Computed values

Crystal; Symmetry; Functional; Atomic volume [Å³ per atom]
Cs₂MnBr₂Cl₄; I4/mmm, #139; r²SCAN+U; 31.7